{"compound": "InGaZnO₄ in the amorphous state", "system": "O atom (bonded to 2 In and 2 Ga; 2.80 Å from the defect) at an O vacancy (charge 0; the missing O was bonded to 3 In and 1 Ga; nearest metals In at 1.9 Å, In at 2.0 Å, In at 2.5 Å, Ga at 2.5 Å and Ga at 2.9 Å)", "method": "r2SCAN", "remark": "not checked against measurements; a learned potential made the glass; with the core hole its sign may differ", "initial-state ΔBE(O 1s) vs. the O mean in the defect-free film [eV]": -0.01, "initial-state contribution to the O 1s binding energy shift, referenced to the same atom with no defect present [eV]": -0.13}
{"compound": "amorphous In-Ga-O with In:Ga = 1:1", "system": "O atom (neighbours In at 2.09 Å (which has 5 O), In at 2.09 Å (5 O), In at 2.15 Å (6 O); 2.42 Å from the defect) at an O vacancy (charge +2; the missing O was bonded to 3 In and 1 Ga; nearest metals Ga at 2.0 Å, In at 2.3 Å, In at 2.5 Å, In at 2.7 Å and In at 3.3 Å)", "method": "r2SCAN", "remark": "not checked against measurements; a learned potential made the glass; without the cell's charged background, about 0.2 eV higher per unit of positive charge; with the core hole its sign may differ", "initial-state ΔBE(O 1s) vs. the O mean in the defect-free film [eV]": 0.08, "initial-state contribution to the O 1s binding energy shift, referenced to the same atom with no defect present [eV]": 0.58}
{"compound": "amorphous In-Ga-Zn-O (In:Ga:Zn = 5:1:3)", "system": "O atom (bonded to 2 In, 1 Ga and 1 Zn; 3.81 Å from the defect) at interstitial H (charge -1; as a hydroxyl; nearest metals Zn at 2.4 Å, In at 2.5 Å, In at 2.6 Å, In at 2.9 Å and In at 3.1 Å)", "method": "r2SCAN", "remark": "not checked against measurements; a learned potential made the glass; it may ionize in a larger cell; metals trap two of the electrons, and in HSE06 such forms are almost never as stable as charge +1; includes a lasting rearrangement of the glass; without the cell's charged background, about 0.2 eV higher per unit of positive charge; with the core hole its sign may differ", "initial-state ΔBE(O 1s) vs. the O mean in the defect-free film [eV]": 0.05, "initial-state contribution to the O 1s binding energy shift, referenced to the same atom with no defect present [eV]": 0.03}
{"compound": "amorphous In-Ga-O with In:Ga = 1:5", "system": "O atom (bonded to 1 In and 2 Ga; 3.35 Å from the defect) at an O vacancy holding one H (charge +1; as H on metal; the missing O was bonded to 1 In and 2 Ga; nearest metals Ga at 1.8 Å, In at 2.2 Å, Ga at 2.3 Å, Ga at 3.4 Å and Ga at 3.7 Å)", "method": "r2SCAN", "remark": "not checked against measurements; a learned potential made the glass; without the cell's charged background, about 0.2 eV higher per unit of positive charge; with the core hole its sign may differ", "initial-state ΔBE(O 1s) vs. the O mean in the defect-free film [eV]": 0.86, "initial-state contribution to the O 1s binding energy shift, referenced to the same atom with no defect present [eV]": 0.26}